formula	space group	theory	electron effective mass [m_e]
K2Cu2TiTe4	C222	r2SCAN+rVV10	0.91
Cl₅MoSTl₂	I4mm, no. 107	r2SCAN+U+rVV10	5.70
Cs₃NpS₆Y₂	C2/m, no. 12	r2SCAN+rVV10	0.49
Li6H5F	C2/m	DFT (r2SCAN)	0.55
Cs2NaCrCl6	P-3m1	r2SCAN+U+rVV10	4.80
Ag₂BFO₂	Cmcm, no. 63	DFT (r2SCAN)	0.77
N₄P₂Yb	Cc, no. 9	DFT (r2SCAN)	1.00
ClK₆O₅P	F4̄3m, no. 216	DFT (r2SCAN)	0.54
GaLa₂NiO₆	P2₁/c, no. 14	r2SCAN+U	1.70
Bi₃GeLi₃Mg₅	R3m, no. 160	r2SCAN+rVV10	0.30
AgCrF₈Li₂	Cmmm, no. 65	r2SCAN+U	25.00
BaRb₂Se₄Th	P2/m, no. 10	r2SCAN+rVV10	0.77
AgAsO₆Se	P312, no. 149	DFT (r2SCAN)	0.39
CdGeNa₂Se₄	C2, no. 5	r2SCAN+rVV10	0.26
Br₆CaCd₂	C2/m, no. 12	r2SCAN+rVV10	0.36
orthorhombic perovskite NaO₃Os	-	DFT (r2SCAN)	0.54
Cl₆NbRb₂Tl	I4/m, no. 87	r2SCAN+rVV10	4.40
C10H26O6P2Sn	P-1	r2SCAN+rVV10	2.70
CuLuS₂	P3m1, no. 156	DFT (r2SCAN)	0.75
At₃CsK₂	P3̄m1, no. 164	r2SCAN+rVV10	0.29
RbAg2BiCl6	R3	r2SCAN+rVV10	1.40
SrO₂ (strontium peroxide)	I4/mmm, no. 139	DFT (r2SCAN)	0.60
C₁₆H₁₇NO₅S	P1̄, no. 2	r2SCAN+rVV10	43.00
O₁₁P₂SrTa₂	R3̄m, no. 166	DFT (r2SCAN)	0.91
Rb3ErSc2Se6	C2/m	r2SCAN+rVV10	0.66
C₁₆H₁₆N₂	P2₁/c, no. 14	r2SCAN+rVV10	5.10
Ag₂CeCl₈Rb	P1̄, no. 2	r2SCAN+rVV10	3.10
Ca₄H₅N	Immm, no. 71	DFT (r2SCAN)	0.95
Cl₆Cs₂SnV	Fm3̄m, no. 225	r2SCAN+U+rVV10	1.50
Na3WF8	C2/c	r2SCAN+U	11.00
NpRb₂Te₄Y	P2/m, no. 10	r2SCAN+rVV10	0.60
C₇H₈MnO₇	P3₂21, no. 154	r2SCAN+rVV10	32.00